Computed values

DD-PBE0 on HSE06 geometries predicts that substitutional Si on the Hf site complexed with substitutional W on the Hf site in ordered Hf₀.₅Zr₀.₅O₂ (#7) (polar orthorhombic phase, Hf and Zr in alternate (001) planes, charge +1, spin 1/2, about C1 symmetry, nucleus: W with 7 O at 1.87 to 2.36 Å, part of the defect and with the most spin) (remark: transition-metal guests' couplings missed their lab check; the orbital term is left out, and may be large; the isotropic part lacks core polarization) has an anisotropic ¹⁸³W hyperfine coupling constant b (A∥ = a + 2b) of -35.8 MHz.